Simulation summary

Q: What does DFT (LDA) give for a two-dimensional crystal of Re1 S5 Se1 W2 (Cm) (1 layer)?
A: The calculated band gap is 0.00 eV.

Q: What does DFT-r2SCAN give for the (001) surface of Br3 In1 Mg1 (Pnma) (7.6 Å film)?
A: The calculated band gap is 3.51 eV.

Task: estimate the HISS result for Au1 Ga1 Se2 (I-42m).
Answer: calculated band gap 2.42 eV

Q: What does DFT (LDA) give for the (100) surface of Bi1 K1 O2 (C2/c) (9.6 Å film)?
A: The calculated band gap is 1.89 eV.

Task: estimate the DFT-PBEsol result for the (100) surface of Cu1 Ga2 La1 Mg1 (I-4m2) (8.5 Å film).
Answer: calculated band gap 0.00 eV

Q: What does vdW-DF-cx give for the (10-10) surface of Cd3 Mg1 S6 Zn2 (P31m) (12.0 Å film)?
A: The calculated band gap is 2.24 eV.

Task: estimate the OFR2 result for the (010) surface of Al3 Cu1 Ge2 Sc2 Y1 (Amm2) (17.7 Å film).
Answer: calculated band gap 0.00 eV

Task: estimate the DFT-HSE06 result for the (001) surface of TlCl (Fm-3m) (19.0 Å film).
Answer: calculated band gap 3.69 eV
In the lab, bulk TlCl (CsCl structure, Pm-3m) shows a band gap of 3.25 eV (4.2 K, indirect, X6+ to R6-).

Task: estimate the r2SCAN+D3(BJ) result for the (100) surface of Hf1 Pd4 Pt3 (Immm) (9.8 Å film).
Answer: calculated band gap 0.00 eV

Task: estimate the r2SCAN+D3(BJ)-ATM result for a two-dimensional crystal of F3 O1 Os1 (Cmcm) (1 layer).
Answer: calculated band gap 0.00 eV

Q: What does evGW0@PBEsol give for Sn3Ge5Se8 (Cm)?
A: The calculated band gap is 1.15 eV.

Q: What does HISS give for WTa2Ru5 (Fmm2)?
A: The calculated band gap is 0.00 eV.